DFT results

α-cristobalite SiO2(101) with 4.9 single silanols per nm², band of the bend of CH bonded to two C and Zr (the 5th highest in wavenumber of 6 such; 2 modes per cell) at the reacting site after the step O-SiMe3* + ZrCp(NMe2)3 → O-Zr(C5H5)(NMe2)2* + SiMe3(NMe2) (earlier: SiMe3(NMe2) binds at O-H and loses NMe2 as HNMe2), 1.6 nm² cell / rev-vdW-DF2 (remark: not checked against measurements; the product may have lower forms) / absolute IR intensity A per cell (E-field perpendicular to the surface): 0.8 km/mol